DFT results

Calculations on MoCoSi (110) [F-43m] (3.9 Å slab) with LDA (remark: doubtful: it includes the strain energy of another functional's geometry) yield a γ_surf of 2.6 J m⁻².

Calculations on Se_Br in Y2O2BrI [P4mm] (substituted fraction x = 1/4) with SCAN+rVV10 yield a total magnetic moment per cell of 1 μ_B.

Calculations on a film with its surfaces parallel to the (100) planes of MgHfZn (with a thickness of about 8 Å) with r2SCAN yield a DOS near EF (about ±0.2 eV) of 0.644 states/eV per atom.

With HISS, we obtain for zircon-type EuCrO4 (110) (7.7 Å slab) a theoretical band gap Eg of 1.6 eV.